First-principles data

HSE06 predicts that Re<sub>i</sub> in silicon (Si) (charge -1, spin 1, about Td symmetry, nucleus: Si with 4 Si at 2.35 to 2.38 Å and 1 Re at 2.71 Å, 2.71 Å from the atom with the most spin, mean of 6 alike) (remark: sensitive to the k-mesh) has a Voronoi spin population of the atom of 0.009 electrons, a spin-up minus spin-down s occupation in the atom's PAW sphere of -0.003 electrons, a p contribution to the site's PAW-sphere spin magnetisation of -0.012 electrons and an integrated d spin density inside the atomic PAW sphere of 0.008 electrons.